Computed values

- Sn2SiSe4 in No. 8: r2SCAN + SOC spin splitting of the valence band 0.00 meV, valence-band spin-splitting strength αv 0.20 eV Å, SOC-induced conduction-band spin splitting 120 meV, conduction band spin splitting parameter αc 0.87 eV Å
- LaNiC2 in No. 38: DFT (r2SCAN) ε2^inter(3 eV) 10, ε2^inter(5 eV) 5.6
- RbReH2Cl8 in P-1: r2SCAN+rVV10 Rb 4p orbital occupancy per atom 6.0, occupied Rb 4p band center relative to the valence band maximum -9.79 eV, Re 5d orbital occupancy per atom 4.8, occupied Re 5d band center relative to the valence band maximum -3.77 eV, H 1s orbital occupancy per atom 0.4, occupied H 1s band center relative to the valence band maximum -6.21 eV
- Sr2ZrPd3As4 in P-4m2: DFT (r2SCAN) wavelength of the dip in reflectivity 420 nm, reflectance at the local minimum of the reflection spectrum 34 %
- Ba3Ga5 in No. 63: DFT (r2SCAN) DOS at EF 0.44 per eV per atom
- La4GeAs2Se in No. 10: r2SCAN+rVV10 R(450 nm) 32 %, R(550 nm) 29 %, R(633 nm) 32 %, R(650 nm) 32 %
- RhGe2 in I4/mcm: DFT (r2SCAN) lightness in the CIE L*a*b* color space 77, CIELAB a* 2, b* 4, chroma (C*ab) 5
- cubic perovskite RbPbCl3: r2SCAN+rVV10 energy separation between the two highest valence bands 2.30 eV
- Sc4CoSe in No. 62: DFT (r2SCAN) E_f -0.66 eV per atom
- NiPt2O2(AsO4) in No. 15: r2SCAN+U mean Bader effective charge QB of Ni 1.37 e, mean Bader effective charge QB of Pt 1.37 e, mean Bader effective charge QB of As 1.93 e, mean Bader effective charge QB of O -1.01 e
- C2H6O2N4 in P21/c: r2SCAN+rVV10 nearest-neighbour H–N distance 1.02 Å, nearest-neighbour C–O distance 1.23 Å
- Al2MoO4(SeO3)2 in Pnma: DFT (r2SCAN) average volume of aluminum atoms by Bader partitioning 3.2 Å3, average volume of molybdenum atoms by Bader partitioning 9.7 Å3, average volume of selenium atoms by Bader partitioning 14.8 Å3, average volume of oxygen atoms by Bader partitioning 14.1 Å3
- Cs4NdPm3Se8 in R-3m: r2SCAN+rVV10 shifted to the HSE06 gap refractive index in the long-wavelength limit 2.29, electronic dielectric constant 5.26, index of refraction n for 589 nm light 2.46, long-wavelength birefringence 0.090, optical anisotropy Δn (589 nm) 0.130, photon energy hν at the 1 per micron onset of direct absorption 3.09 eV
- Au3AsS3 in No. 161: DFT (r2SCAN) energy above the ground-state hull 25 meV per atom, atomization energy per atom 3.26 eV per atom, mass per unit volume 8.14 g/cm^3, formation energy E_f calculated with spin–orbit coupling (SOC) -0.100 eV per atom
- Y2Ag3AuAl4 in No. 115: DFT (r2SCAN) (remark: metallic, and in good metals electrons carry most of the heat) B/G ratio 2.79, vl 4.56 km/s, shear-wave speed cs 2.25 km/s, average acoustic velocity 2.52 km/s, Debye temperature (ΘD) 278 K, theoretical minimum κL 0.69 W/mK
- MnSn2SbTe5 in Cmc21: r2SCAN+rVV10 Mn 3d orbital occupancy per atom 5.5, occupied Mn 3d band center relative to the valence band maximum -3.18 eV, Sn 5s orbital occupancy per atom 1.9, occupied Sn 5s band center relative to the valence band maximum -6.15 eV, Sn 5p orbital occupancy per atom 2.0, Sb 5s orbital occupancy per atom 1.9